{"compound": "homogeneous gas-phase protolytic reaction between MoO2I2 and CH3OH producing MoO2(CH3O)I and HI", "method": "transition-state theory with Eckart tunneling on ωB97M-V//ωB97X-D3(BJ)", "remark": "this method missed its lab check on rates", "common logarithm of the limiting high-pressure reaction probability per collision at 100 °C": -10.7, "common logarithm of the limiting high-pressure reaction probability per collision at 200 °C": -9.5, "common logarithm of the limiting high-pressure reaction probability per collision at 300 °C": -8.7, "common logarithm of the limiting high-pressure reaction probability per collision at 400 °C": -8.1}